Calculated properties

A Si atom (bonded to 3 O at 1.64 to 1.69 Å and 1 S at 2.00 Å; bonded to the added S; 3.1 Å into the amorphous SiO2 from the interface) at a Si dangling bond (backed by three O) with added S (charge -1; 2.9 Å into the amorphous SiO2 from the interface) in a stack of SiO₂ on (001) silicon was studied in HSE06 hybrid DFT (remark: one small model of the interface), where its q_Si (IAO, ground state) equals 1.46 e.
A Si atom (bonded to 3 O at 1.65 to 1.68 Å and 1 Si at 2.38 Å; 1.3 Å from the defect's centre; 1.5 Å into the amorphous SiO2 from the interface) at an O vacancy (charge -1; spin moment 1 μB; 0.4 Å into the amorphous SiO2 from the interface) in a stack of SiO₂-on-Si₃N₄ structure was studied in HSE06 hybrid DFT (remark: one small model of the interface; the carrier is trapped on other atoms nearby), where its q_Si (IAO, ground state) equals 1.39 e.
A Si atom (bonded to 4 Si at 2.35 to 2.37 Å; 2.8 Å from the defect's centre; 7.4 Å into the Si0.5Ge0.5 from the Si0.5Ge0.5/SiO2 interface at the channel's upper face) at interstitial H (charge -1; 7.2 Å into the Si0.5Ge0.5 from the Si0.5Ge0.5/SiO2 interface at the channel's upper face) in a stack of HfO2/SiO2 on Si0.5Ge0.5(001) strained to Si was studied in HSE06 hybrid DFT (remark: one small model of the interface; the alloy is an ordered stand-in), where its q_Si (IAO, ground state) equals 0.01 e.
Within HSE06 hybrid DFT, a Si atom (bonded to 3 O at 1.60 to 1.61 Å and 1 N at 1.73 Å; bonded to the added O; 0.8 Å into the amorphous SiO2 from the interface) at an N dangling bond (backed by two Si) with O in place of the N (charge 0; 0.1 Å into the amorphous SiO2 from the interface) in a stack of nitrided SiO2 on Si0.75Ge0.25(110) strained to Si (remark: one small model of the interface) is found to have a q_Si (IAO, ground state) of 1.74 e.
A Si atom (bonded to 4 O at 1.57 to 1.77 Å; 2.8 Å from the defect's centre; 4.6 Å into the amorphous SiO2 from the interface) at an O vacancy (charge +2; 3.2 Å into the amorphous SiO2 from the interface) in a stack of amorphous InGaZnO₄ with an amorphous SiO₂ overlayer was studied in HSE06 hybrid DFT (remark: one small model of the interface; includes a wider rearrangement of the stack; atoms move off their sites), where its q_Si (IAO, ground state) equals 1.84 e.
Within HSE06 hybrid DFT, a Si atom (bonded to 4 C at 1.87 to 1.93 Å; 3.0 Å from the defect's centre; 3.8 Å into the 4H-SiC from the interface) at a Si vacancy (charge +1; spin moment 1 μB; 2.2 Å into the 4H-SiC from the interface) in a stack of SiO₂/4H-SiC(112̄0) stack (remark: one small model of the interface; includes a wider rearrangement of the stack; atoms move off their sites) is found to have a q_Si (IAO, ground state) of 1.05 e.
Within HSE06 hybrid DFT, a Si atom (bonded to 4 O at 1.57 to 1.82 Å; 2.7 Å from the defect's centre; 5.3 Å into the amorphous SiO2 from the interface) at an O vacancy (charge +2; 4.3 Å into the amorphous SiO2 from the interface) in a stack of SiO₂ on (11̄00) GaN (remark: one small model of the interface) is found to have a q_Si (IAO, ground state) of 1.85 e.
A Si atom (bonded to 2 O at 1.62 to 1.66 Å and 1 N at 1.73 Å; 1.4 Å from the defect's centre; 4.9 Å into the amorphous Si4O5N2 from the other interface) at an O vacancy (charge 0; 4.7 Å into the amorphous Si4O5N2 from the interface) in a stack of Si₄O₅N₂ on (001) silicon was studied in HSE06 hybrid DFT (remark: one small model of the interface), where its q_Si (IAO, ground state) equals 1.36 e.